B3LYP-D4/C-PCM with no outer waters gives aqueous [Pt(C10H12N2O8)]²⁻ (square planar, singlet, ligand bound by 2 amine N and 2 carboxyl O; ligand, in any protonation state: ethylenediaminetetraacetate) a bond distance between the platinum centre and the ligand's amine N atom of 2.044 Å, a shortest platinum–carboxyl oxygen bond length of 2.054 Å and a largest distance from Pt to a coordinated carboxyl O atom of 2.067 Å.